Computed values

Q: What does PBEsol give for UCo$_{2}$Ge$_{2}$ [I4/mmm] (biaxial ε$_{∥}$ = +0.8%, (001) plane)?
A: The strain component in the direction normal to (001) is -0.994 %.

Task: estimate the HSE06 result for tetragonal scheelite BiVO$_{4}$ (biaxial ε$_{∥}$ = -0.8%, (001) plane).
Answer: strain component in the direction normal to (001) 0.901 %

Task: estimate the HSE06 result for MgGeP2 [I-42d] (+3% biaxial strain in the (001) plane).
Answer: strain component in the direction normal to (001) -4.225 %

Task: estimate the r2SCAN result for YbScRh$_{2}$Te$_{2}$ [P$\bar{4}$m2] (biaxial ε$_{∥}$ = -1%, (001) plane).
Answer: strain component in the direction normal to (001) 0.863 %

Q: What does r2SCAN give for Cu6Fe2SnS8 [P-4m2] (+1.5% biaxial strain in the (001) plane) (remark: not the ground state)?
A: The strain component in the direction normal to (001) is -1.711 %.

Q: What does r2SCAN give for LaRhPdSbAs [P4/nmm] (-3% biaxial strain in the (001) plane)?
A: The strain component in the direction normal to (001) is 3.373 %.

Q: What does HSE06 give for BeCd$_{4}$S$_{5}$ [I$\bar{4}$] (biaxial ε$_{∥}$ = +1.5%, (001) plane)?
A: The strain component in the direction normal to (001) is -1.928 %.

Q: What does r²SCAN+D3(BJ) give for Nb$_{2}$MoWSe$_{8}$ [Pm] (biaxial ε$_{∥}$ = -2%, (001) plane)?
A: The strain component in the direction normal to (001) is 0.970 %.

Task: estimate the PBEsol result for FeSn$_{4}$ [P4/mcc] (biaxial ε$_{∥}$ = +0.5%, (001) plane).
Answer: strain component in the direction normal to (001) -0.399 %

Task: estimate the PBEsol result for NbMoPt$_{6}$ [P4/mmm] (biaxial ε$_{∥}$ = -1%, (001) plane).
Answer: strain component in the direction normal to (001) 1.153 %

Q: What does r2SCAN give for Ti$_{6}$ZnSn [P4/mmm] (biaxial ε$_{∥}$ = +0.75%, (001) plane)?
A: The strain component in the direction normal to (001) is -0.845 %.

Task: estimate the HSE06 result for SiSn [I$\bar{4}$] (biaxial ε$_{∥}$ = +1.6%, (001) plane).
Answer: strain component in the direction normal to (001) -1.290 %

Q: What does r2SCAN give for Zr$_{5}$S$_{4}$ [I4/m] (biaxial ε$_{∥}$ = -0.75%, (001) plane)?
A: The strain component in the direction normal to (001) is 0.541 %.

Q: What does r2SCAN give for Sc5Ag4In [P4/mmm] (+0.75% biaxial strain in the (001) plane)?
A: The strain component in the direction normal to (001) is -0.918 %.

Q: What does r2SCAN give for Ti4RuCo4Ni [P4/mmm] (+1.5% biaxial strain in the (001) plane)?
A: The strain component in the direction normal to (001) is -0.886 %.

Task: estimate the r2SCAN result for LaCoGe3 [I4mm] (-2% biaxial strain in the (001) plane).
Answer: strain component in the direction normal to (001) 1.374 %

Task: estimate the r2SCAN result for LuNb$_{2}$Al$_{4}$ [I4/mmm] (biaxial ε$_{∥}$ = +2%, (001) plane).
Answer: strain component in the direction normal to (001) -1.306 %

Q: What does r2SCAN give for ScAg$_{5}$As [P4/mmm] (biaxial ε$_{∥}$ = -1%, (001) plane)?
A: The strain component in the direction normal to (001) is 1.436 %.

Q: What does r2SCAN give for Sc$_{2}$ZnSb$_{4}$ [P$\bar{4}$m2] (biaxial ε$_{∥}$ = +1.6%, (001) plane)?
A: The strain component in the direction normal to (001) is -2.295 %.

Q: What does HSE06 give for CaZnSiGeN$_{4}$ [I$\bar{4}$] (biaxial ε$_{∥}$ = +2%, (001) plane)?
A: The strain component in the direction normal to (001) is -3.663 %.

Q: What does HSE06 give for GaAl$_{4}$As$_{2}$Sb$_{3}$ [I$\bar{4}$m2] (biaxial ε$_{∥}$ = -1.5%, (001) plane)?
A: The strain component in the direction normal to (001) is 1.381 %.

Task: estimate the r2SCAN result for GeSiO$_{4}$ [I4$_{1}$md] (biaxial ε$_{∥}$ = +3%, (001) plane).
Answer: strain component in the direction normal to (001) -1.485 %

Task: estimate the r2SCAN result for TaNbW$_{6}$ [P4/mmm] (biaxial ε$_{∥}$ = +1%, (001) plane).
Answer: strain component in the direction normal to (001) -0.725 %

Q: What does r2SCAN give for Hg$_{2}$Zn$_{3}$Te$_{5}$ [I$\bar{4}$m2] (biaxial ε$_{∥}$ = +3%, (001) plane)?
A: The strain component in the direction normal to (001) is -3.720 %.